initially clean, unterminated 4H-SiC(11-20) after adsorbing 22.4 nm⁻² of H, removal of one surface atom as SiH3(g), surface unit cell of 1.07 nm²
functional: HSE06//r²SCAN+rVV10
remark: not checked against measurements; a rebuilt layer, which a real surface needn't reach; an upper bound
ΔE_removal at the most favorable site found, with any ligands drawn from the surface: 3.26 eV